Calculated properties

When ordered In0.5Ga0.5As0.5Sb0.5 (Pm) is calculated with DFT (PBE), the computed bandgap is 0.00 eV.

When LaBi2FeO6 (R3) is calculated with rSCAN, the computed bandgap is 1.89 eV.

We ran DFT (PBEsol) on CoPt3Cu3 (Imm2) (+0.75% biaxial strain in the (001) plane) and found that its computed bandgap is 0.00 eV.

We ran HSE06@PBE on BAlN2 (P-6m2) and found that its computed bandgap is 3.34 eV.

When ordered Ba0.5Sr0.5TiO3 (Cm) (-1% biaxial strain in the (001) plane) is calculated with HSE06 hybrid DFT, the computed bandgap is 3.38 eV. When Ba0.5Sr0.5TiO3 (alloy, Pm-3m) is measured, the optical gap is 3.05 eV (film, spin-coated at 5500 rpm on Si, annealed at 850 C, Tauc plot from reflectance).

We ran SCAN on ordered W0.25Mo0.75 (P2/m) (+3% uniaxial strain along [100]) and found that its computed bandgap is 0.00 eV.

When BaPd2PGe (P4mm) is calculated with DFT (PBE), the computed bandgap is 0.00 eV.

When SiO2 (Pna21) is calculated with GW (G₀W₀@PBE), the computed bandgap is 8.81 eV. When SiO2 (phase not stated) is measured, the band gap is 9.0 eV (indirect).

When CdGeO2 (P4/nmm) is calculated with HSEsol, the computed bandgap is 2.06 eV.

We ran HSE06+D3(BJ) on ZnSiO3 (Cm) (+2% uniaxial strain along [001]) and found that its computed bandgap is 2.85 eV.

We ran optB88-vdW on KLaHf2O6 (I-42m) and found that its computed bandgap is 3.98 eV.

When ordered Zr0.75Ti0.25O2 (R-3m) is calculated with mBJ, the computed bandgap is 3.22 eV.